crystal & symmetry & theory & E_f [eV/atom] \\
\hline
monoclinic C₄H₄O₄Br₂ & No. 15 & r2SCAN+D4 & -0.6 \\
CdB2O4 & Aea2 & r2SCANh & -2.2 \\